With r2SCAN meta-GGA, we obtain for MnPbCl6 (R3) a largest spin moment on one atom of 3.035 μB.

With AM05, we obtain for NiCu3 (Cmmm) (at a pressure of 3 GPa) a volume of 10.8 Å³/atom.